CsCu4S3 [P4/mmm, no. 123], relaxed using the r2SCAN functional by r2SCAN + Boltzmann transport with a constant mean free path (remark: this method missed its lab check; so anisotropic that a polycrystal's value can lie far from the mean) -> low-field ordinary Hall constant at 295 K for a field applied along the a direction (positive if hole-like) 4.26 ×10⁻¹⁰ m³/C, ordinary Hall coefficient R0 in the low-field limit (T = 295 K, H ∥ c, negative for electrons) 7.81 ×10⁻¹⁰ m³/C, low-field ordinary Hall constant at 295 K, averaged over field directions (positive if hole-like) 5.45 ×10⁻¹⁰ m³/C
BaPd2P2 [P4/mmm], r2SCAN structure by HSE06 + Boltzmann transport with a constant relaxation time (remark: the same calculation in r2SCAN missed its lab check on Hall coefficients for a constant mean free path; so anisotropic that a polycrystal's value can lie far from the mean) -> low-field ordinary Hall constant at 295 K for a field applied along the a direction (positive if hole-like) 3.48 ×10⁻¹⁰ m³/C, ordinary Hall coefficient R0 in the low-field limit (T = 295 K, H ∥ c, negative for electrons) -1.24 ×10⁻¹⁰ m³/C, low-field ordinary Hall constant at 295 K, averaged over field directions (positive if hole-like) 1.91 ×10⁻¹⁰ m³/C